Simulation summary

| Formula | System | Theory | Remark | Result |
|---|---|---|---|---|
| reaction Ru(cyclo[CH2CHCHCHCHCH])(C6H6)* → Ru(C6H6)* + cyclo[CH2CHCHCHCHCH]* on Ru/Si-terminated CsCl-type RuSi(110) | - | harmonic transition-state theory on RPBE//rev-vdW-DF2 | - | log10 of the forward rate constant in s⁻¹ at 200 °C 6.8; log10 of the forward rate constant in s⁻¹ at 300 °C 8.2; log10 of the forward rate constant in s⁻¹ at 400 °C 9.1; log10 of the site-normalized backward rate constant in s⁻¹ at unit coverages, 300 °C -9.3 |
| the reaction MoCl5* → MoCl4* + Cl* on Mo(110) precovered with 10.7 H per nm² | 1.12 nm² cell | harmonic transition-state theory on r²SCAN+rVV10//rev-vdW-DF2 | the same calculation in rev-vdW-DF2 missed its lab check on clean surfaces' barriers; the layer rearranges into a higher form than its reference, and a lower one may exist; an adsorbed state may be short-lived; it may split as it lands; a ligand has nearly left the adsorbed molecule; the saddle has no imaginary mode on a rigid slab; may be too fast, as any rise to the separated fragments isn't counted | log10 of the forward rate constant in s⁻¹ at 200 °C 12.0; log10 of the forward rate constant in s⁻¹ at 300 °C 12.0; log10 of the forward rate constant in s⁻¹ at 400 °C 12.1 |
| CHCHCHC* + O* → CCHCHC* + OH* on Rh(111) | - | harmonic transition-state theory on r²SCAN+rVV10//rev-vdW-DF2 | the same calculation in rev-vdW-DF2 missed its lab check on barriers; the slab's lower magnetic state isn't used | log10(k$_f$/s⁻¹) at 200 °C, per site at unit coverages -0.7; log10(k$_f$/s⁻¹) at 300 °C, per site at unit coverages 1.8; log10(k$_f$/s⁻¹) at 400 °C, per site at unit coverages 3.5; log10 of the site-normalized backward rate constant in s⁻¹ at unit coverages, 300 °C 1.2 |
| reaction WO(Cp)* → W(Cp)* + O* on W(110) | - | harmonic transition-state theory on rev-vdW-DF2 | this method missed its lab check on barriers; the barrier may be too low, as DFT didn't follow the whole path | log10 of the forward rate constant in s⁻¹ at 200 °C 3.9; log10 of the forward rate constant in s⁻¹ at 300 °C 5.6; log10 of the forward rate constant in s⁻¹ at 400 °C 6.7; log10 of the site-normalized backward rate constant in s⁻¹ at unit coverages, 300 °C 4.1 |
| the reaction AlH2(CH3O)* → AlH(CH3O)* + H* on Al-terminated Al3Ta(110) | - | harmonic transition-state theory on rev-vdW-DF2 | this method missed its lab check on barriers | log10 of the forward rate constant in s⁻¹ at 200 °C 6.6; log10 of the forward rate constant in s⁻¹ at 300 °C 7.9; log10 of the forward rate constant in s⁻¹ at 400 °C 8.8; base-10 logarithm of the reactive sticking coefficient at 300 °C 0.0 |
| the reaction CNH2* → CNH* + H* on Si-terminated TaSi2(10-12) | - | harmonic transition-state theory on r²SCAN+rVV10//rev-vdW-DF2 | the same calculation in rev-vdW-DF2 missed its lab check on barriers; the surface itself rearranges | log10 of the forward rate constant in s⁻¹ at 200 °C 4.1; log10 of the forward rate constant in s⁻¹ at 300 °C 5.8; log10 of the forward rate constant in s⁻¹ at 400 °C 6.9; log10 of the site-normalized backward rate constant in s⁻¹ at unit coverages, 300 °C 2.5 |
| surface reaction Al(CH$_3$)$_2$Cl(a) → Al(CH$_3$)$_2$(a) + Cl(a) on the Al termination of θ-CuAl$_2$(001) in the presence of preadsorbed Cu (21.9 atoms per nm²) | periodic surface cell of 1.46 square nanometres | harmonic transition-state theory on optB88-vdW//rev-vdW-DF2 | the same calculation in rev-vdW-DF2 missed its lab check on clean surfaces' barriers; the surface itself rearranges; the layer rearranges into a lower form than its reference; an adsorbed state may be short-lived; it may split as it lands; the layer has a lower arrangement that the search missed; the barrier may be too high, as the path starts above the reactants' lowest state; counts from the reactant's rearranged layer; the top may be too high, as its layer is in a higher form than the reactant's; the layer is metastable | log10 of the forward rate constant in s⁻¹ at 200 °C 2.6; log10 of the forward rate constant in s⁻¹ at 300 °C 4.4; log10 of the forward rate constant in s⁻¹ at 400 °C 5.7 |
| the reaction cyclo[CH(O)CHCHCHCH]* → CHCHCHCHCHO* on Ir(111) | - | harmonic transition-state theory on r²SCAN+rVV10//rev-vdW-DF2 | the same calculation in rev-vdW-DF2 missed its lab check on barriers | log10 of the forward rate constant in s⁻¹ at 200 °C 5.5; log10 of the forward rate constant in s⁻¹ at 300 °C 6.9; log10 of the forward rate constant in s⁻¹ at 400 °C 7.9; common logarithm of the rate constant of the back reaction in s⁻¹ at 300 °C 5.0 |